Computed values

MACE-MPA-0 (machine-learned potential) run on Ti2RhC (space group P63/mmc) finished: elastic constant C44 = 41.88 GPa, Poisson's ratio (Hill average) = 0.336, longitudinal speed of sound in a polycrystal = 6.264 km/s, transverse speed of sound in a polycrystal = 3.112 km/s, elastic Debye temperature = 444.9 K
PET-OMat-S (machine-learned potential) run on Sc3Pb (space group P63/mmc) finished: elastic constant C44 = 38.08 GPa, Poisson's ratio (Hill average) = 0.258, longitudinal speed of sound in a polycrystal = 4.103 km/s, transverse speed of sound in a polycrystal = 2.342 km/s, elastic Debye temperature = 269.5 K
PET-MAD-S 1.6 (machine-learned potential) run on YGaH6 (space group R-3m) finished: elastic constant C44 = 12.31 GPa, Poisson's ratio (Hill average) = 0.301, longitudinal speed of sound in a polycrystal = 4.470 km/s, transverse speed of sound in a polycrystal = 2.386 km/s, elastic Debye temperature = 393.7 K
PET-OMat-S (machine-learned potential) run on TaNbAu2 (space group P4/mmm) finished: elastic constant C44 = 112.2 GPa, Poisson's ratio (Hill average) = 0.324, longitudinal speed of sound in a polycrystal = 4.202 km/s, transverse speed of sound in a polycrystal = 2.143 km/s, elastic Debye temperature = 274.5 K